First-principles data

[the Bethe-Salpeter equation (on r2SCAN's bands)] RbAsS2 in Cc: S1 exciton binding energy (BSE) = 0.918 eV, splitting between the lowest singlet and the lowest bright exciton = 0.000 meV, first bright exciton's total oscillator strength = 1.34 per nm³, oscillator strength of the first bright exciton along its strongest polarization direction = 4.0 per nm³, energy of the lowest singlet exciton relative to the lowest triplet = 297.6 meV
[r²SCAN] ZrAu2 in I4/mmm: density = 14.31 g/cc, decomposition energy ΔEd (compound minus competing phases) = -36 meV atom⁻¹, cohesion energy = 4.82 eV/atom, N(EF) = 0.34 per eV per atom
[r²SCAN] NaLuRuH6 in F-43m: mean atomic volume = 9.1 Å³ per atom
[r2SCAN+D4] MoAs2Te2 in P3m1: density = 6.38 g/cc, decomposition energy ΔEd (compound minus competing phases) = 6 meV atom⁻¹